Task: estimate the hybrid DFT (HSE06) result for wolframite NiWO₄ (biaxial ε_∥ = +1%, (001) plane) (remark: not the ground state).
Answer: wavenumber of the lowest-lying optical phonon at the Brillouin zone centre (negative if imaginary) 93.02 cm^-1

Task: estimate the WC result for Ta2GaB in Cm.
Answer: electronic DOS in a window of about ±0.4 eV centered on the Fermi energy 0.324 states/eV per atom

Q: What does hybrid DFT (HSE06) give for Sr3Ag2Cd2P4 in P-3m1?
A: The compression modulus is 59 GPa.

Q: What does DFT (r2SCAN) give for RuPdSi in P4/nmm, no. 129 (remark: doubtful: two programs disagree under PBEsol)?
A: The c is 5.795 Å.

Task: estimate the DFT-PBEsol result for YCo₂Zn in R3m, no. 160.
Answer: net magnetization 0.53 μB per atom

Q: What does HSE06+BSE give for KLiF2 in R-3m?
A: The binding energy E_b of the lowest-energy direct exciton is 2.488 eV, the lowest bright exciton energy is 4.920 eV and the BSE refractive index at 589 nm is 1.405.

Q: What does DFT (LDA) give for La₂InSi in Amm2, no. 38?
A: The electronic DOS in a window of about ±0.2 eV centered on the Fermi energy is 1.050 states/eV per atom and the average Fermi velocity is 2.204 10⁵ m/s.

Q: What does PBEsol+D3(BJ) give for LiBaGaBi₂ in I-4m2, no. 119?
A: The electronic DOS in a window of about ±0.2 eV centered on the Fermi energy is 0.138 states/eV per atom.